Calculated properties

crystal & space group & method & V/N [A^3/atom] \\
\hline
NaGeCl₃ & R3c & PET-MAD-S 1.6 (machine-learned potential) & 30 \\
GaB2N2P & I-4m2 & PBEsol & 10 \\
calcium hafnium oxide & R-3 & r2SCAN+D3(BJ) & 13 \\
YRu₂GeSi & Fmm2 & rev-vdW-DF2 & 17 \\